DFT results

Task: estimate the transition-state theory on rev-vdW-DF2//r²SCAN+rVV10 (no better than guessing on published processes) result for the initial uptake of bis(ethylcyclopentadienyl)ruthenium after the inhibitor (dimethylamino)trimethylsilane (100 Pa; a layer with a one-molecule gap in each cell wherever it stays, which leaves SiOCH with none) on amorphous WO3 with 4.1 OH per nm² (a model of tungsten's native oxide) versus methylated amorphous SiO2 (a model of SiOCH), with 2.8 Si-CH3 and 1.4 OH per nm² (partial pressure of the precursor: 10 Pa) (remark: this method missed its lab check on sticking probabilities; first steps on ideal surfaces, not a film's selectivity; one patch of a glass that a learned potential made; the slab may have a lower form; this approach missed its lab check on selectivity; uptake on SiOCH may be too high; uptake on oxidised W may be too low).
Answer: orders of magnitude in uptake-rate ratio, oxidized W over SiOCH, at 250 °C -8.2